[DFT (PBEsol)] ordered CdS₀.₂₅Se₀.₇₅ in Pmmm, lattice fixed to that of Sn₄SSe₃: mean distance to the nearest neighbour = 2.908 Å, mean distance from the Cd site to its 6 nearest neighbours = 2.946 Å
[DFT (PBEsol)] BaNiO₃ in P6₃mc, uniaxially strained by +3% along [112̄0], zero transverse strain: mean distance to the nearest neighbour = 2.053 Å, shortest distance from Ba to its first shell of neighbours = 2.789 Å, longest distance from Ba to its first shell of neighbours = 3.605 Å
[DFT (r2SCAN)] CaSnTe₂ in P4/mmm, (001) biaxial strain, ε∥ = -4.5%, ε⊥ = 0: mean distance to the nearest neighbour = 3.052 Å, shortest distance from Ca to its first shell of neighbours = 3.052 Å, longest distance from Ca to its first shell of neighbours = 3.192 Å
[hybrid DFT (HSE06)] BaGeAs₂O₈ in C2/m, biaxially strained by +0.5% in the (001) plane (remark: doubtful: two programs disagree under PBEsol): mean distance to the nearest neighbour = 1.782 Å, shortest distance from As to its first shell of neighbours = 1.654 Å, longest distance from As to its first shell of neighbours = 1.707 Å
[DFT (r2SCAN)] Ba₃GeSn₂O₉ in P3̄m1, lattice fixed to that of Ba₃PbSn₂O₉: mean distance to the nearest neighbour = 2.227 Å, mean distance from the Ge site to its 6 nearest neighbours = 2.005 Å
[DFT (r2SCAN)] TaNi2Si2 in I4/mmm, on the lattice of HfNi2Si2: mean distance to the nearest neighbour = 2.369 Å, mean distance from the Ta site to its 16 nearest neighbours = 2.955 Å
[DFT (r2SCAN)] MgCN₂ in R3̄m, uniaxially strained by -3% along [112̄0], zero transverse strain: mean distance to the nearest neighbour = 1.457 Å, shortest distance from N to its first shell of neighbours = 1.223 Å, longest distance from N to its first shell of neighbours = 1.223 Å
[DFT (r2SCAN)] AlB₂PAs₂ in Imm2, uniaxially strained by +3.6% along [010], zero transverse strain: mean distance to the nearest neighbour = 2.113 Å, shortest distance from Al to its first shell of neighbours = 2.317 Å, longest distance from Al to its first shell of neighbours = 2.478 Å